KLi3Cu4F12 [C2/m] by r²SCAN shifted to the HSE06 gap -> n(0) 1.55, high-frequency dielectric constant 2.40, optical constant n at 589 nm 1.57, long-wavelength birefringence 0.060, optical birefringence at 589 nm 0.072, ν_d 31